First-principles data

* isolated TiO2(101) slab of 6 cation layers cleaved from bulk anatase (I41/amd), 2×1 cell, bare, doped with 2 La for Ti and 1 O vacancy per 39 Å² cell, dopants in the second cation layer: LDA on r2SCAN+rVV10 geometries (remark: the same calculation in r2SCAN+rVV10 missed its lab check) relative energy of La at this site vs. the film center (negative if more stable here) -0.151 eV per La
* slab model of the orthorhombic Pca21 HfO2 (111) surface (free-standing, 6 cation layers), polar axis c, with 1 × (OH⁻ added on the positive face and H⁺ added on the negative face), doped with 2 La for Hf and 1 O vacancy per 45 Å² cell, dopants in the outermost cation layer at the polarization's negative face: r2SCAN on r2SCAN+rVV10 geometries (remark: the same calculation in r2SCAN+rVV10 missed its lab check; includes a lasting rearrangement of the host) relative energy of La at this site vs. the film center (negative if more stable here) -1.099 eV per La
* free-standing (-111) slab of monoclinic (P21/c) ZrO2 with 6 cation layers, 2×1 cell, bare, doped with 2 La for Zr and 1 O vacancy per 89 Å² cell, dopants in the second cation layer: r2SCAN+rVV10 (remark: this method missed its lab check) relative energy of La at this site vs. the film center (negative if more stable here) -0.157 eV per La
* freestanding (001)-oriented antipolar Pbca Hf0.5Zr0.5O2 thin film with a thickness of 6 cation layers, indexed on a 10.0 × 5.2 × 5.1 Å cell, Hf and Zr in alternate planes, bare, doped with 1 La for Hf and 1 interstitial H per 53 Å² cell, dopants in the second cation layer: PBEsol on r2SCAN+rVV10 geometries (remark: the same calculation in r2SCAN+rVV10 missed its lab check; includes a rearrangement of a face with the dopants in the middle) relative energy of La at this site vs. the film center (negative if more stable here) -1.046 eV per La